SiH3Cl* → SiH2Cl* + H* on the Si-terminated CoSi2(111) surface with 6.3 CH2CHCH2/nm² preadsorbed, 1.12 nm² cell; r2SCAN+rVV10//rev-vdW-DF2 (remark: the same calculation in rev-vdW-DF2 missed its lab check on clean surfaces' barriers; the surface itself rearranges; the barrier may be too high, as the path starts above the reactants' lowest state; the layer rearranges into a higher form than its reference, and a lower one may exist; the search may have missed a lower arrangement of the layer; a lower path may have been missed; DFT didn't follow the whole path); activation barrier relative to the adsorbed reactant: 2.07 eV
CdTe (F-43m) with Cl on 6.25% of the Te sites (9.0×10²⁰ cm⁻³), periodic array of neutral dopants, at the undoped r2SCAN+rVV10 lattice, no spin-orbit coupling; r2SCAN meta-GGA (remark: not checked against measurements); M_rms·V_cell for dopant scattering of electrons (q = 0.96 Å⁻¹, states 1.06 eV from Ec): 100 eV Å³
osmium (No. 194), nickel diffusion via vacancies, on Os's site, paired with a vacancy of Os; RPBE on r2SCAN geometries (remark: not checked against measurements); in-plane migration barrier, (001) plane: 2.65 eV; upper bound on the barrier to 3D long-range migration, Em: 2.79 eV; highest saddle-point energy for solute jumps, relative to the most stable solute–vacancy pair: 1.75 eV; binding energy of the solute–vacancy pair (positive values mean binding): 0.21 eV
a-SiC:H with 42 at.% H (modeled as Si40C44H60), reaction Si-Si + HBr → Si-Br + H-Si of one molecule with one Si-Si bond, at one 2.39 Å bond picked for a low transition state, for a low product and as typical, with the attacked Si bonded to 2 C and 2 Si, and the leaving Si to 1 H, 2 C and 1 Si at angles of 98°, 116° and 116° to the bond; rev-vdW-DF2 on r2SCAN+rVV10 geometries (remark: the same calculation in r2SCAN+rVV10 missed its lab check on reaction energies; the glass is a bond-switching model); ΔrE relative to the infinitely separated molecule and glass, negative if exoergic: -0.32 eV
clean m-ZrO2(-111), C atom (bonded to 3 H and N; C-N 1.46 Å) of intact adsorbed Sn(NMe2)4, coverage 0.75 per nm²; HSE06 ΔSCF on r2SCAN+rVV10 geometries (remark: not checked against measurements); C 1s binding energy shift with respect to C bound to 3 H and one N in gas-phase TDMASn: -0.25 eV
cubic zinc monoselenide, V_{Se}–In_{Zn} pair, charge -1; r2SCAN meta-GGA (remark: such values missed their lab check, which had only other elements); initial-state chemical shift of the selenium 3d binding energy for one atom 4.2 Å from the centre of the defect, referenced to the perfect lattice: -0.30 eV; mean initial-state Zn 2p binding energy shift of 2 atoms at 4.2 Å from the defect centre, relative to the pristine crystal: -0.37 eV; mean initial-state Se 3d binding energy shift of 2 atoms at 4.4 Å from the defect centre, relative to the pristine crystal: -0.49 eV; initial-state chemical shift of the selenium 3d binding energy for one atom 4.8 Å from the centre of the defect, referenced to the perfect lattice: -0.19 eV; initial-state chemical shift of the zinc 2p binding energy for one atom 4.9 Å from the centre of the defect, referenced to the perfect lattice: -0.25 eV
amorphous oxide with a metal composition of In:Ga:Zn = 1:2:1, Ga atom (with a share of the trapped electrons; neighbours O at 1.86, 1.87 and 1.89 Å; nearest metal Ga at 2.49 Å; 5.09 Å from the defect) at interstitial H (charge -1; as a hydroxyl; nearest metals Zn at 2.3 Å, Ga at 2.6 Å, In at 2.7 Å, In at 2.7 Å and In at 2.8 Å); r2SCAN ΔSCF (remark: not checked against measurements; a learned potential made the glass; metals trap two of the electrons, and in HSE06 such forms are almost never as stable as charge +1; includes a lasting rearrangement of the glass; without the cell's charged background, about 0.2 eV higher per unit of positive charge); Ga 2p BE shift vs. mean Ga BE of the defect-free film: -0.56 eV
metallic silver (No. 225), In substituting for Ag at the (111) coherent twin boundary; r2SCAN (VASP); relaxation volume Ω_rel in the bulk-like region distant from the fault: -0.8 Å^3
monoclinic hafnium(IV) oxide, Zr_{Hf}–La_{Hf} pair, charge +2, spin 3/2, about C1 symmetry, nucleus: La with 7 O at 2.34 to 2.42 Å, part of the defect, 4.31 Å from the atom with the most spin; HSE06 hybrid DFT (remark: the isotropic part lacks core polarization); ¹³⁹La isotropic hyperfine coupling constant: 67.6 MHz; axial component T of the ¹³⁹La A-tensor (A∥ = a_iso + 2T): -10.1 MHz
cluster of 5 rhenium atoms on the bare (001) face of C54 TiSi2, lowest form found, unreacted with the surface; RPBE (remark: the same calculation in r2SCAN+rVV10 missed its lab check; rests on an intact structure that is metastable against reacting with the surface; the thin slab distorts; the surface is metastable, as it has a lower form); per-atom dissociation energy of the supported cluster into isolated adatoms: 0.81 eV; E_(N−1) + E1 − EN (adsorbed clusters and isolated adatom): 0.66 eV; formation energy per metal atom (reference: bulk metal): 1.24 eV; cluster binding energy per atom with respect to atoms in vacuum (> 0 if bound): 5.80 eV; E_3 + E_2 − EN (adsorbed clusters, N the total number of atoms): 2.07 eV
clean tantalum (110) surface, ordered monolayer of the amine C8H19N (R-NH2 → RNH2*, R = octyl); rev-vdW-DF2 (remark: this kind of calculation missed its lab check); surface coverage that minimizes the energy per molecule (out of 3.72, 4.35 and 5.21): 3.72 molecules/nm²
abstraction reaction Si(CH3)4 + Br → Si(CH2)(CH3)3 + HBr in the gas phase; ωB97X-D3(BJ); reaction entropy ΔSr (298 K, 1 bar): 56.4 J/(mol K); ΔZPE of reaction: -20.2 kJ/mol
tantalum disilicide (No. 180), bismuth diffusion via vacancies, on Si's site, paired with a vacancy of Si; optB86b-vdW on r2SCAN geometries (remark: not checked against measurements; activation energies built on it missed their lab check); Em along [001]: 1.42 eV; upper bound on the barrier to 3D long-range migration, Em: 1.42 eV; highest saddle-point energy for solute jumps, relative to the most stable solute–vacancy pair: 0.52 eV
Al3Ru2 (No. 139), free-standing (001) nanofilm (thickness 2.14 nm), 15 atomic layers, both faces Al-terminated and cut 1.26 Å above the next Ru layer; PBEsol + non-self-consistent spin-orbit coupling on rescaled r2SCAN geometries; N(EF): 0.222 states/(eV atom)
GaN (000-1) face covered with adsorbed hydrogen, reaction SiH2(g) + H* → SiH3* (insertion in a surface bond) at a surface N atom, H on three top atoms in four, 1.05 nm² cell; ωB97M-V//r2SCAN+rVV10 (remark: not checked against measurements; a structure isn't fully relaxed); ETS relative to separated reactants: 0.51 eV
H3PO4-mediated Ge–O bond scission in the GeO2 model cluster Ge(OH)3-OGe(OH)3 in water, 6 further explicit waters, etchant at 1 mol/L, associative path; ωB97M-V/SMD//B3LYP-D4 (remark: this method missed its lab check; in ωB97M-V/SMD it lies below a neighboring minimum, so is no barrier from that side); ΔG(separated reactants → TS2) at 25 °C (H transfer): 28.9 kJ/mol
As-vacancy defect near the interface of pseudomorphically strained In0.5Ga0.5As on InP(001), 6.6 Å into the In0.5Ga0.5As from interface 1, at a site bonded to 2 Ga + 2 In; r2SCAN meta-GGA (remark: one site in one model; shallow levels aren't counted); lowest-energy charge state over the entire In0.5Ga0.5As bandgap: 1 e
cubic yttrium sesquioxide (No. 206), Au_{Y}, on the 24d site with 6 O neighbours at a mean 2.28 Å; r2SCAN with HSE06 band edges (remark: spin-orbit coupling matters here, and is left out; less sure for a partly filled d or f shell; an unsure finite-size correction; may be too deep; the carriers may be the host's own; a charge may not be stable; the host's gap may be too narrow); transition level ε(2−/4−) measured from the VBM: 5.14 eV; transition level ε(2−/4−) measured down from the CBM: 0.52 eV
amorphous oxide with a metal composition of In:Ga:Zn = 3:1:2, O atom (bonded to 3 In and 1 Ga; 2.87 Å from the defect) at interstitial H (charge -1; as a hydroxyl; nearest metals Ga at 2.4 Å, Ga at 2.5 Å, In at 2.6 Å, In at 2.7 Å and Zn at 3.2 Å); HSE06 on r2SCAN geometries (remark: such values missed their lab check; a learned potential made the glass; it may ionize in a larger cell; metals trap two of the electrons, and in HSE06 such forms are almost never as stable as charge +1); ¹⁷O quadrupole coupling C_Q (eQV_zz/h): -1.15 MHz
clean GaP(110), reaction Be (adatom) + Ga (top layer) → Be (top layer) + Ga (adatom) (incorporation of an adatom), 1.25 nm² cell; HSE06-D3(BJ)//r2SCAN+rVV10 (remark: its k-points omit Γ, so the gap may be too wide); calculated gap of the thin slab with its surface states (with Be as an adatom): 1.88 eV; highest occupied level of the slab (with Be as an adatom, relative to vacuum): -5.48 eV; lowest unoccupied level of the slab (with Be as an adatom, relative to vacuum): -3.60 eV; calculated gap of the thin slab with its surface states (with Be in the top layer, and the Ga atom that it displaced as an adatom nearby): 2.13 eV; highest occupied level of the slab (with Be in the top layer, and the Ga atom that it displaced as an adatom nearby, relative to vacuum): -5.62 eV; lowest unoccupied level of the slab (with Be in the top layer, and the Ga atom that it displaced as an adatom nearby, relative to vacuum): -3.48 eV
a-Ga-Zn-O (cation ratio Ga:Zn = 1:1), O atom (bonded to 3 Ga; 3.68 Å from the defect) at interstitial H (charge +1; as a hydroxyl; nearest metals Ga at 2.4 Å, Zn at 2.7 Å, Ga at 2.8 Å, Zn at 2.8 Å and Ga at 3.4 Å); r2SCAN meta-GGA (remark: such values missed their lab check; a learned potential made the glass); ¹⁷O quadrupole coupling C_Q (eQV_zz/h): 5.32 MHz; ηQ: 0.51
initially clean diamond(100)-(2×1) with symmetric dimers after adsorption of 15.8 Cl atoms per nm², removal of one surface atom as CCl2(g), 1.01 nm² cell; HSE06//r2SCAN+rVV10 (remark: not checked against measurements; a rebuilt layer, which a real surface needn't reach; an upper bound; r2SCAN+rVV10's magnetism here may be an artefact); energy required for removal at the least strongly held site found, any ligands being taken from the surface: 5.96 eV
short-circuited Ni/o-Hf0.5Zr0.5O2/Ni heterostructure (polar Pca2_1 phase, all layers (001)-oriented), 6 cation planes thick, ordered alloy, fcc Ni strained to fit the film, abrupt single-domain model, polarization counted from cubic fluorite; r2SCAN+rVV10 (remark: not checked against measurements); bulk-averaged out-of-plane polar cation–anion offset Δz_bulk: 0.29 Å
Ge-site vacancy close to the SiO2/Si0.25Ge0.75(001) interface with relaxed Si0.25Ge0.75, 4.7 Å into the Si0.25Ge0.75 from interface 2, at a site bonded to 3 Ge + 1 Si; HSE06 hybrid DFT (remark: one site in one model; the carrier is trapped on other atoms nearby); total spin magnetic moment (q = +1): 1 Bohr magnetons; shortest Ge–Ge internuclear distance across the vacancy with defect charge q = +1: 3.33 Å; Hirshfeld spin moment of the Ge atom carrying the most spin, charge state +1: 0.36 Bohr magnetons
surface reaction Ni(CH3N(CH3)CH2CHN(CH3)CH3)Cl2* = NiCl2* + CH3N(CH3)CH2CHN(CH3)CH3* at Ni(111); harmonic transition-state theory on optB88-vdW//rev-vdW-DF2 (remark: the same calculation in rev-vdW-DF2 missed its lab check on barriers; the barrier may be far too high, as the path may not begin at the reactant's lowest pose); log10(kf/s⁻¹) at 200 °C: 3.0; log10(kf/s⁻¹) at 300 °C: 4.7; log10(kf/s⁻¹) at 400 °C: 6.0; base-10 logarithm of the per-site reverse rate constant in s⁻¹ at 300 °C and unit coverages: 5.1
alpha-Al2O3 (R-3c), interstitial Ru, charge +1, spin 1/2, about Ci symmetry, nucleus: O with 4 Al at 1.85 to 1.99 Å, 4.69 Å from the atom with the most spin, mean of 2 alike; r2SCAN on HSE06 geometries; ¹⁷O CQ: 2.19 MHz; N↑ − N↓ in the atom's Voronoi cell: 0.004 electrons
perovskite CaTiO3 with 1 C for Ti in 8 formula units, stress-free, space group P1, pseudocubic axes a ≤ b ≤ c; PBEsol on r2SCAN+rVV10 geometries (remark: not checked against measurements); mean Z*aa(C): 2.60 e; mean Born effective charge Z*bb of C: 1.89 e; mean cc component of the Born effective charge tensor of C: 3.21 e; mean Z*aa(O): -2.71 e; mean Born effective charge Z*bb of O: -2.66 e; mean cc component of the Born effective charge tensor of O: -2.72 e
α-AlF3(01-12) at its sixfold-coordinated site, reaction AlCl2* + F* + HCl(g) → AlCl3* + HF(g) at a top Al atom (originally bonded to 6 F), 1.92 nm² cell; RPBE//r2SCAN+rVV10 (remark: not checked against measurements; a state may be metastable); reaction energy of ligand uptake: 1.05 eV
a-In-Zn-O (cation ratio In:Zn = 1:5), O atom (bonded to 2 In and 2 Zn; 3.59 Å from the defect) at interstitial H (charge -1; as a hydroxyl; nearest metals Zn at 2.5 Å, Zn at 2.5 Å, Zn at 2.6 Å, Zn at 2.7 Å and In at 2.9 Å); r2SCAN meta-GGA (remark: such values missed their lab check; a learned potential made the glass; it may ionize in a larger cell; metals trap two of the electrons, and in HSE06 such forms are almost never as stable as charge +1; includes a lasting rearrangement of the glass); ¹⁷O quadrupole coupling C_Q (eQV_zz/h): 2.75 MHz; ηQ: 0.34
SiCl4 adsorbed on the CO-precovered (6.9 nm⁻²), Ni/Si-terminated NiSi(111) surface, 1.16 nm² cell; rev-vdW-DF2 (remark: the surface itself rearranges); longest Cl–Si bond in the adsorbed species: 2.05 Å
the aqueous equilibrium [Cu(C6H5N3)(H2O)2]⁺ + C6H5N3 ⇌ [Cu(C6H5N3)2(H2O)]⁺ + H2O, ligand, in any protonation state: benzotriazole; ωB97M-V/SMD//B3LYP-D4 with no outer waters (remark: this method missed its lab check; the method's mean absolute error on like measurements is 9.3 log units); common logarithm of the equilibrium binding constant at 25 °C: 1.7; ΔrG° at 25 °C: -9.7 kJ/mol
amorphous oxide with a metal composition of In:Ga:Zn = 2:3:1, Ga atom (with a share of the trapped electrons; neighbours O at 1.90, 1.93 and 1.95 Å; nearest metal In at 2.60 Å; 1.97 Å from the defect) at an O vacancy holding one H (charge -1; as H on metal; the missing O was bonded to 1 In, 2 Ga and 1 Zn; nearest metals In at 1.6 Å, Ga at 2.0 Å, Ga at 2.1 Å, Zn at 2.7 Å and Ga at 3.5 Å); LAK ΔSCF on r2SCAN geometries (remark: not checked against measurements; a learned potential made the glass; it may ionize in a larger cell; metals trap two of the electrons, and in HSE06 such forms are almost never as stable as charge +1; without the cell's charged background, about 0.2 eV higher per unit of positive charge); Ga 2p BE shift vs. mean Ga BE of the defect-free film: -0.98 eV